Calculated properties

- CdCoO₂ (Pmmm), constrained to the CdMnO₂ lattice: DFT-PBEsol net spin moment 0.00 μB/atom
- W₂MoCo (Fm-3m), +0.8% strain applied along the [111] axis: DFT-PBEsol net spin moment 0.36 μB/atom
- Ba₂FeNbO₆ (P4/mmm), at 7.5 GPa: revTPSS net spin moment 0.41 μB/atom
- FePtPd2 (Fm-3m), at 4 GPa: DFT-PBE net spin moment 0.98 μB/atom
- MnFeO₃ (R3c), at 6 GPa: PBE+U net spin moment 1.75 μB/atom
- CrF₂ (P2₁/c), +2.25% strain applied along the [100] axis: DFT-r2SCAN net spin moment 1.33 μB/atom
- PtCoPd (Imm2): LDA (VWN) net spin moment 0.87 μB/atom
- Fe₂Co₂PtNi (P4mm): SCAN net spin moment 1.77 μB/atom
- Ni (Im-3m): DFT (LDA) net spin moment 0.46 μB/atom [measured: Ni (bcc, Im-3m): saturation moment per atom 0.52 μB (film under 3.5 nm thick on GaAs(001))]
- TiOF (R-3m), -1% biaxial strain in the (0001) plane: DFT-PBEsol net spin moment 0.33 μB/atom
- CoMoS₂Se₂, two-dimensional crystal, -1.5% in-plane uniaxial strain perpendicular to the shortest lattice vector: DFT-PBE net spin moment 0.16 μB/atom
- Mn3NCl3 (Pm-3m), on the lattice of Mg3NCl3: DFT-PBEsol net spin moment 2.01 μB/atom
- V₂TeO₆ (P4₂/mnm): PBE+U net spin moment 0.00 μB/atom
- WVSe4 (P-6m2): LAK net spin moment 0.16 μB/atom
- VCo₂Ge (Fm-3m): DFT-r2SCAN net spin moment 0.75 μB/atom
- FeCo₂Cu (P4/mmm), constrained to the FeCo₂Pd lattice: DFT-r2SCAN net spin moment 1.64 μB/atom